Simulation summary

NbVO5 (P4/nmm) was studied in GW (G₀W₀@r²SCAN), where its calculated direct gap Eg,dir equals 3.221 eV.
C1 Si1 (P3m1, No. 156) was studied in LDA, where its calculated direct gap Eg,dir equals 2.551 eV. When C1 Si1 (3C, F-43m) is measured, the smallest direct gap is 5.8 eV (X5v-X1c critical point transition, assigned with band calculation, reflectivity).
Within HSEsol, B1 RbF (-1% uniaxial strain along [110]) is found to have a calculated direct gap Eg,dir of 7.776 eV. Experiment gives unstrained RbF (rock salt, Fm-3m) a band gap of 10.3 eV (mostly low-temperature values).
Within HSE06, Cs2 Pd1 S2 (Cmc2_1, No. 36) (-3.6% biaxial strain in the (100) plane) is found to have a calculated direct gap Eg,dir of 2.487 eV and a mean biaxial stress (tension positive) of -2.739 GPa.